Calculated properties

1. In5P4Sb in Cm: r2SCAN+D3(BJ)-ATM (remark: doubtful) direction-averaged hole mass mh (harmonic mean) 0.129 m_e
2. Ru3Ir2NiAl2 intermetallic in P4/mmm, (110) facet, 9.6 Å slab: r2SCAN N(E) within ~0.2 eV of EF 0.871 states/eV per atom
3. indium gallium nitride In5Ga2N7 in I-4m2: PET-OMat-S (machine-learned potential) modulus of rigidity (Hill average) 63.57 GPa, polycrystalline Young's modulus (Hill) 163.9 GPa, stiffness matrix element C11 232.2 GPa, stiffness matrix element C12 50.69 GPa, stiffness matrix element C13 105.5 GPa, stiffness matrix element C33 180.6 GPa
4. Zr5NiZn4 intermetallic in P4/mmm, (101) facet, 9.6 Å slab: BEEF-vdW N(E) within ~0.2 eV of EF 0.980 states/eV per atom
5. mercury zinc telluride HgZn3Te4 in Pmn2_1: HSE06 computed largest eigenvalue gap in the neighborhood of the Fermi level 1.573 eV, computed E_LUMO − E_HOMO 1.573 eV
6. SrBaSeTe (11-20) in R3m, 11.6 Å slab: r2SCAN ⟨dNN⟩ 3.169 Å, distance between the top and bottom atomic planes of the slab 9.741 Å, shortest interatomic distance 3.046 Å
7. Ru7Ni3 intermetallic in P-6m2: MACE-MPA-0 (machine-learned potential) stiffness matrix element C44 127.8 GPa, isotropic Poisson ratio (VRH) 0.263
8. Nb2VAu2 in I4/mmm: HISS N(E) within ~0.4 eV of EF 0.513 states/eV per atom
9. Al7GaN4P4 in Cm: r2SCAN unit-cell parameter a 5.999 Å, length of lattice vector b 3.463 Å, lattice constant c 23.25 Å
10. Sn2Ge5Se2Te5 in Cm, neutral missing Te atom (VTe) (site 1 of 5), pure-element reservoirs, 42-atom supercell: PET-MAD-S 1.6 (machine-learned potential) energy of formation 2.20 eV
11. Ta7Cr intermetallic in R-3m, neutral missing Ta atom (VTa) (site 1 of 3), Cr-rich limit, 32-atom supercell: PET-OMat-S (machine-learned potential) energy of formation 3.11 eV
12. CrRhPtPd in Pm: r2SCAN N(E) within ~0.4 eV of EF 0.819 states/eV per atom, largest single-site spin moment (m_max) 2.786 μ_B